Simulation summary

Cu2NiSiO4 (P2/m)
functional: DFT (PBEsol)
heat of formation: -1.3 eV atom⁻¹